Calculated properties

According to r2SCAN, interstitial W in α-quartz GeO2 (P3121) (remark: the spin is unsure; a lower state may be missing) has a unpaired electrons (charge +5) of 1, a unpaired electrons (charge +4) of 0.0 and a unpaired electrons (charge +2) of 0.0.
According to r2SCAN, Ir_Al in ordered AlSb0.125As0.875 (F-43m, No. 216) (an ordered alloy, on the 16e site with 3 As + 1 Sb neighbours at a mean 2.49 Å) (remark: the spin is unsure) has a unpaired electrons (charge +2) of 0.0, a unpaired electrons (charge +1) of 1, a unpaired electrons (charge -1) of 1, a local moment on the Ir atom (charge +1, in its PAW sphere) of 0.41 μB and a local moment on the Ir atom (charge -1, in its PAW sphere) of 0.46 μB.
According to r2SCAN, Bi on Al's site in GaAl7N8 (Cm) (an ordered alloy, on the 4b site with 4 N neighbours at a mean 1.89 Å) has a unpaired electrons (charge +2) of 0.0, a unpaired electrons (charge +1) of 1, a unpaired electrons (charge 0) of 0.0, a unpaired electrons (charge -1) of 1, a unpaired electrons (charge -2) of 0.0 and a local moment on the Bi atom (charge +1, in its PAW sphere) of 0.05 μB.
At the r2SCAN level, Mo_i in ordered Ga0.25Al0.75P (P-43m, No. 215) (an ordered alloy) (remark: the spin is unsure; a lower state may be missing) shows a unpaired electrons (charge +3) of 3, a unpaired electrons (charge +2) of 2, a unpaired electrons (charge +1) of 1, a unpaired electrons (charge 0) of 0.0, a local moment on the Mo atom (charge +3, in its PAW sphere) of 2.07 μB and a local moment on the Mo atom (charge +2, in its PAW sphere) of 1.39 μB.
At the r2SCAN level, Au_Sc in cubic Sc2O3 (on the 24d site with 6 O neighbours at a mean 2.12 Å) (remark: the spin is unsure) shows a unpaired electrons (charge +2) of 0.0, a unpaired electrons (charge +1) of 1, a unpaired electrons (charge 0) of 0.0 and a unpaired electrons (charge -2) of 0.0.
According to r2SCAN, Ba_Nb in zeta-Nb2O5 has a unpaired electrons (charge +3) of 0.0, a unpaired electrons (charge +1) of 0.0, a unpaired electrons (charge 0) of 1, a unpaired electrons (charge -1) of 0.0, a unpaired electrons (charge -3) of 0.0 and a local moment on the Ba atom (charge 0, in its PAW sphere) of 0.00 μB.
According to r²SCAN+rVV10, Ce_Mo in 2H-MoSe2 (remark: the spin is unsure) has a unpaired electrons (charge -1) of 1, a unpaired electrons (charge -2) of 0.0 and a local moment on the Ce atom (charge -1, in its PAW sphere) of 0.10 μB.
At the r2SCAN level, vanadium (V, which isn't a vacancy) on Zn's site in MgZn3Se4 (P-43m) (an ordered alloy) shows a unpaired electrons (charge +1) of 2, a unpaired electrons (charge 0) of 3, a local moment on the V atom (charge +1, in its PAW sphere) of 1.93 μB and a local moment on the V atom (charge 0, in its PAW sphere) of 2.55 μB.
According to r²SCAN+rVV10, Ti_As in monoclinic As2Te3 (on the 4i site with 6 Te neighbours at a mean 2.87 Å) has a unpaired electrons (charge +1) of 0.0, a unpaired electrons (charge 0) of 1 and a local moment on the Ti atom (charge 0, in its PAW sphere) of 0.78 μB.
At the r2SCAN level, interstitial Cr in luzonite Ga3AlAs4 (P-43m) (an ordered alloy) (remark: a lower state may be missing) shows a unpaired electrons (charge +1) of 5 and a local moment on the Cr atom (charge +1, in its PAW sphere) of 3.59 μB.
At the r2SCAN level, Bi_Se in ZnSe (remark: the spin is unsure) shows a unpaired electrons (charge +1) of 2, a unpaired electrons (charge 0) of 1, a unpaired electrons (charge -1) of 0.0, a local moment on the Bi atom (charge +1, in its PAW sphere) of 0.82 μB and a local moment on the Bi atom (charge 0, in its PAW sphere) of 0.39 μB.
At the r2SCAN level, Li_Ga in ordered Ga0.75Al0.25P (P-43m, No. 215) (an ordered alloy) shows a unpaired electrons (charge -1) of 1, a unpaired electrons (charge -2) of 0.0 and a local moment on the Li atom (charge -1, in its PAW sphere) of 0.02 μB.
According to r2SCAN, Ca on Ga's site in zinc-blende GaP (F-43m) has a unpaired electrons (charge 0) of 1, a unpaired electrons (charge -1) of 0.0 and a local moment on the Ca atom (charge 0, in its PAW sphere) of 0.04 μB.
According to r2SCAN, interstitial Co in rhombohedral LaAlO3 (R-3c) (remark: a lower state may be missing) has a unpaired electrons (charge +3) of 2, a unpaired electrons (charge +2) of 1, a unpaired electrons (charge +1) of 0.0, a unpaired electrons (charge 0) of 1, a local moment on the Co atom (charge +3, in its PAW sphere) of 1.37 μB and a local moment on the Co atom (charge +2, in its PAW sphere) of 0.86 μB.
At the r2SCAN level, N_Se in ordered ZnSe0.25S0.75 (P-43m, No. 215) (an ordered alloy) shows a unpaired electrons (charge 0) of 1 and a unpaired electrons (charge -1) of 0.0.
According to r2SCAN, Ag_Hf in zircon-type HfSiO4 (remark: the spin is unsure) has a unpaired electrons (charge 0) of 1, a unpaired electrons (charge -2) of 1 and a unpaired electrons (charge -3) of 0.0.
At the r2SCAN level, Sr_Hf in ordered Hf0.5Zr0.5O2 (P-1, No. 2) (an ordered alloy) shows a unpaired electrons (charge 0) of 0.0, a unpaired electrons (charge -1) of 1 and a unpaired electrons (charge -2) of 0.0.
According to r²SCAN+rVV10, Hf_Mg in ordered Mg0.5Zn0.5Se (P-4m2, No. 115) (an ordered alloy) (remark: the spin is unsure) has a unpaired electrons (charge +2) of 0.0, a unpaired electrons (charge +1) of 1, a unpaired electrons (charge 0) of 0.0 and a local moment on the Hf atom (charge +1, in its PAW sphere) of 0.62 μB.
At the r2SCAN level, W_Zr in zircon (ZrSiO4) (remark: the spin is unsure) shows a unpaired electrons (charge +2) of 0.0, a unpaired electrons (charge +1) of 1, a unpaired electrons (charge 0) of 2, a unpaired electrons (charge -1) of 1, a local moment on the W atom (charge +1, in its PAW sphere) of 0.86 μB and a local moment on the W atom (charge 0, in its PAW sphere) of 1.73 μB.
According to r2SCAN, a vanadium-on-Mg substitution in tetragonal MgF2 has a unpaired electrons (charge +2) of 1, a unpaired electrons (charge +1) of 2, a unpaired electrons (charge 0) of 3, a local moment on the V atom (charge +2, in its PAW sphere) of 0.98 μB, a local moment on the V atom (charge +1, in its PAW sphere) of 1.86 μB and a local moment on the V atom (charge 0, in its PAW sphere) of 2.71 μB.
According to r2SCAN, Mo_i in ordered In0.25Al0.75As (P-43m, No. 215) (an ordered alloy) (remark: the spin is unsure; a lower state may be missing) has a unpaired electrons (charge +3) of 3, a unpaired electrons (charge +2) of 2, a unpaired electrons (charge +1) of 1, a unpaired electrons (charge 0) of 0.0, a local moment on the Mo atom (charge +3, in its PAW sphere) of 2.24 μB and a local moment on the Mo atom (charge +2, in its PAW sphere) of 1.48 μB.